Q: What does r2SCAN give for the monoclinic MgZnSnGeN$_{4}$ (230) surface (space group Pc) (remark: may be polar)?
A: The surface energy σ is 1.9 J/m².

Q: What does r2SCAN give for the (103) surface of LaRhPdSi2 (space group I-4m2)?
A: The surface energy σ is 1.2 J/m².

Q: What does r2SCAN give for the cubic Ni-Cu-Zn compound Ni$_{5}$Cu$_{2}$Zn$_{6}$ (310) surface (space group I$\bar{4}$3m) (no spin)?
A: The surface energy σ is 1.7 J/m².

Task: estimate the r2SCAN result for the (102) facet of orthorhombic ScAl$_{3}$O$_{6}$ (scandium aluminum oxide) (space group Pna2$_{1}$).
Answer: surface energy σ 1.8 J/m²

Q: What does r²SCAN+U give for the (100) facet of tetragonal CoTiTaO$_{6}$ (cobalt titanium tantalum oxide) (space group P4$_{2}$nm) (no spin)?
A: The surface energy σ is 1.4 J/m².

Q: What does r²SCAN+rVV10 give for the (001) surface of Bi4Cu4O4S5 (space group I4/mmm)?
A: The surface energy σ is 0.2 J/m².

Task: estimate the PBEsol result for the (110) facet of tetragonal Hf$_{2}$Sb (hafnium antimonide) (space group P4/nmm).
Answer: surface energy σ 1.5 J/m²

Task: estimate the r²SCAN+rVV10 result for the trigonal SnSb$_{2}$I$_{2}$ (10$\bar{1}$3) surface (space group P$\bar{3}$m1).
Answer: surface energy σ 0.3 J/m²